LAK on r²SCAN geometries gives an In atom (neighbours O at 2.09, 2.11, 2.14, 2.14 and 2.29 Å; nearest metal Ga at 3.08 Å; 3.05 Å from the defect) at an O vacancy with two H 3.0 Å away (charge +1; as H2; the missing O was bonded to 1 Ga and 2 Zn; the metals nearest to the vacant site are Ga at 1.8 Å, Zn at 2.6 Å, Zn at 2.8 Å, In at 3.1 Å and Ga at 3.7 Å) in InGaZnO₄ in a low-density amorphous state at 4.75 g/cm³ (remark: not checked against measurements; a learned potential made the glass; the structure isn't a minimum in HSE06; the isotropic part lacks core polarization; this form is never the stable one in HSE06) an isotropic ¹¹⁵In hyperfine coupling of -33.1 MHz, a principal ¹¹⁵In hyperfine value (smallest in size) of -30.6 MHz, a principal ¹¹⁵In hyperfine value (middle in size) of -33.4 MHz and a principal ¹¹⁵In hyperfine value (largest in size) of -35.3 MHz.

r²SCAN+rVV10 on rev-vdW-DF2 geometries gives an ordered monolayer of the phosphonic acid C6H2F5O3P (R-PO(OH)2 → RPO3H* + ½ H2, R = pentafluorophenyl) on clean aluminum (111) surface (remark: not checked against measurements; a thicker slab binds a little more weakly; a small difference, which magnifies errors) a reaction energy per added molecule (on going from 2.90 to 3.63 per nm², negative if favourable) of -3.6 eV and a reaction energy per added molecule (on going from 3.63 to 4.15 per nm², negative if favourable) of -3.1 eV.

PBEsol on r²SCAN geometries predicts that Crᵢ migration in titanium disilicide (TiSi₂) [Cmcm] (axes a < c < b) (remark: not checked against measurements) has a migration barrier (within the (010) plane) of 3.33 eV, a upper bound on the migration barrier (in all three dimensions) of 3.72 eV and a solution energy at the highest saddle (against bulk Cr) of 5.32 eV.

r2SCAN predicts that Y on Ti's site in TiN [Fm-3m] (remark: not checked against measurements) has a solution energy (against bulk Y and bulk Ti) of 1.57 eV.